Computed values

cubic BaTiO3, -3.6% [111] uniaxial strain | HSE03 | theoretical lowest direct bandgap 2.743 eV; vs expt.: unstrained BaTiO3 (Pm-3m): band gap 3.41 eV (thermal gap from high-temperature equilibrium conductivity (above 600 C), conductivity minimum vs PO2)